Calculated properties

r2SCAN meta-GGA run on Ge-I, substitutional Cd impurity (Cd(Ge)) (remark: the spin is unsure) finished: unpaired-spin count for q = -1 = 1, unpaired-spin count for q = -2 = 0.0, on-site magnetic moment of Cd in the -1 charge state, integrated over the PAW sphere = 0.06 μ_B
HSE06 ΔSCF on r2SCAN+rVV10 geometries run on AlN(10-10) surface with every topmost Al capped by one NH2 and every topmost N by one H, C atom (in C9H24HfN3; bonded to 3 H and N; one of 3 alike) of the adsorbed product of the step N-H* + Hf(NEtMe)4 → N-Hf(NEtMe)3* + HNEtMe, adsorbate coverage of 1.08 per nm² (remark: not checked against measurements; the product may have lower forms) finished: C 1s core-level shift relative to C bonded to 3 H and one N in gas-phase Hf(NEtMe)4 = -1.53 eV